Calculated properties

crystal, space group, system, theory, remark, result, experimental value
zircon-type HfO4Si, -, treated as non-magnetic, r2SCAN, -, crystal density 6.97 g/cm3; cohesive energy 7.19 eV/atom, "HfO4Si (hafnon (zircon type), I41/amd): density = 6.97 g/cm³"
O16Si7Tc, P1, -, r2SCAN, the magnetic order is undecided, "largest atom-resolved magnetic moment 0.50 μ_B; volume magnetization μ0M 0.03 T; lowest energy among non-FM spin configurations, referenced to FM 0.0 meV per magnetic atom", -
Hg2Sb3, P-31m, -, HSE06, -, calculated band gap 0.0 eV, -
RuO4, P-43n, -, r2SCAN, -, V/N 16 Å³ per atom, -